Computed values

Compound & Symmetry & System & Theory & Conduction-electron plasma energy [eV] \\
\hline
tetragonal Na$_6$Li$_2$Hg & I4/mmm & - & r²SCAN, from the optical spectrum & 5.11 \\
tetragonal LiMg$_2$In & P4/mmm & - & r²SCAN, from the optical spectrum & 7.28 \\
monoclinic GaAl$_2$Ge$_3$ & P2/m & - & r²SCAN, from the optical spectrum & 10.83 \\
tetragonal Li$_2$SrCd$_2$ & I4/mmm & wavelength: 230, thickness: 10 & r²SCAN+rVV10, from the optical spectrum & 5.67 \\